compound & symmetry & case & method & remark & substitution energy [eV] \\
\hline
BaPtAs₂O₈ & P-3 & Sb(As) center, site fraction 1/6 & PBEsol & - & 0.6 \\
Hf3ZrS7Te & P3m1 & Se substituting for S (site 4 of 7), 1 in 28 & optB88-vdW & doubtful: it includes the strain energy of another functional's geometry & 0.7 \\
PdAgF₄ & C2/c & Se(F) center (2-fold site), site fraction 1/16 & HSE06 & doubtful: it includes the strain energy of another functional's geometry & 0.5 \\
Sc₂Ru₁₂P₇ & P-6 & S(P) center (7-fold site), site fraction 1/14 & r2SCAN+D3(BJ) & - & 0.8 \\
TiAl3-type Pd3In & I4/mmm & Ca substituting for Pd (site 2 of 2), 1 in 24 & PBEsol & - & -0.2 \\
WMnRu2 & Fm-3m & Mo substituting for W, 1 in 8 & PBEsol & - & 0.2 \\
Sr8Pd5Au & I-4 & K substituting for Sr (next to 1 Au and 2 Pd), 1 in 16 & MACE-MPA-0 (machine-learned potential) & - & 1.1 \\
Hf₅Ge₃ & P6₃/mcm & Sc(Hf) center (8-fold site), site fraction 1/20 & r2SCAN+rVV10+SOC & doubtful: it includes the strain energy of another functional's geometry & -0.2 \\
tetragonal PbTiO3 & P4mm & Te substituting for Pb, 1 in 8 & HSE06 & doubtful: it includes the strain energy of another functional's geometry & 4.2 \\
BaCaPt₂Ga₂ & P-3m1 & Mg(Ca) center, site fraction 1/4 & PBEsol & - & 0.3 \\
Ca₂Mg₃Ga & R-3m & Sn(Ga) center, site fraction 1/4 & optB86b-vdW & doubtful: it includes the strain energy of another functional's geometry & -0.5 \\
ZrNbSi₂As₂ & P4mm & W(Zr) center, site fraction 1/4 & r²SCAN & - & 2.0 \\
Y4ScSe7 & Cm & S substituting for Se (site 5 of 7), 1 in 21 & HSE06 & - & -0.3 \\
1T-tin(IV) selenide & P-3m1 & Lu(Sn) center, site fraction 1/9 & HSE06+D3(BJ) & doubtful: it includes the strain energy of another functional's geometry & -2.5 \\
SnPt2SSe5 & P3m1 & Te substituting for S, 1 in 4 & rVV10 & - & 0.0 \\
AgPb₂ClBr₄ & C2/m & Sn(Pb) center, site fraction 1/6 & SCAN+rVV10 & doubtful: it includes the strain energy of another functional's geometry & 0.6 \\
A15 Nb₃Si & - & Ca(Nb) center, site fraction 1/24 & vdW-DF3-opt1 & doubtful: it includes the strain energy of another functional's geometry & 2.1 \\
TaNi₆Ga & P4/mmm & W(Ta) center, site fraction 1/4 & PET-OMat-S (machine-learned potential) & - & 1.2 \\
BaAuAl2Ge & I4mm & As substituting for Ge, 1 in 5 & PET-OMat-S (machine-learned potential) & - & -0.3 \\
Mn2FeAl & P4mm & Cr substituting for Mn (next to 4 Al and 8 Mn), 1 in 16 & r²SCAN & doubtful & 0.4 \\
TaMoS₃Se & R3m & As(Se) center, site fraction 1/4 & r2SCAN+SOC & doubtful: it includes the strain energy of another functional's geometry & 1.5 \\
TiIrCoAl & F-43m & Pt(Ir) center, site fraction 1/8 & BEEF-vdW & doubtful: it includes the strain energy of another functional's geometry & 0.3 \\
AgCu₂AlS₄ & I-42m & Cd(Al) center, site fraction 1/4 & LDA & doubtful: it includes the strain energy of another functional's geometry & 2.4 \\
ScHf₃Al₈ & Cm & Cd(Al) center (site 2 of 4), site fraction 1/24 & SevenNet-0 (machine-learned potential) & - & 0.9 \\
PbCd5Se6 & R3 & As substituting for Se (site 2 of 4), 1 in 24 & r²SCAN & - & 1.8 \\
Cs₇Fe₄F₁₅ & P2₁/c & Ga(Fe) center (site 1 of 2), site fraction 1/8 & PBEsol & - & -0.7 \\
TaWMoN₃ & P3 & Sb(Mo) center, site fraction 1/6 & HSE06 & doubtful: it includes the strain energy of another functional's geometry & 3.4 \\
Ti₂NbCo₆Al₃ & Pmm2 & Mg(Ti) center (next to 4 Al and 8 Co), site fraction 1/8 & PET-OMat-S (machine-learned potential) & - & 0.8 \\
α-titanium aluminium carbide 312 & - & Sb(Al) center, site fraction 1/8 & r²SCAN & - & -0.6 \\
Ta₃Si & P1 & Ti(Ta) center (4-fold site), site fraction 1/24 & PBEsol & doubtful: it relaxed to a cell whose proportions differ from the given one's by over 8% & -0.3 \\
In3Al3As4Sb2 & Cm & Pb substituting for In (next to 2 As and 2 Sb), 1 in 9 & r²SCAN & doubtful & 1.3 \\
ScAl₃N₄ & P3m1 & Hg(Al) center (site 4 of 6), site fraction 1/18 & r²SCAN & - & 6.8 \\